Calculated properties

Calculations on SnS in Pnma, no. 62 with derived from G₀W₀@r2SCAN yield a computed band gap by G0W0 of 1.07 eV. As measured, it has a band gap of 1.1 eV (orthorhombic, approximate).

Calculations on CaBaSi2O6 in P4/mmm, no. 123 with r2SCAN meta-GGA yield a net moment of 0.00 μB/atom.

Calculations on CsTa(PO4)2 in C2/m with r2SCAN meta-GGA yield a density of 4.12 g/cm³, an energy above competing phases of -26 meV/atom and a cohesive energy of 5.87 eV/atom.

With a calculation of masses (PBEsol's bands fitted to HSE06's, with spin-orbit coupling), we obtain for PbS in Cmcm, no. 63 a complexity factor of the electrons in HSE06 of 2.4, a density-of-states mass of the electrons in HSE06 of 0.44 mₑ, an electron mass in HSE06, in the lightest direction of 0.19 mₑ, an electron mass in HSE06, in the heaviest direction of 0.37 mₑ, a least vertical distance from the electrons' band to the next, near its edge, in HSE06 of 0.68 eV and an assured complexity factor of the electrons in HSE06 of 2.0.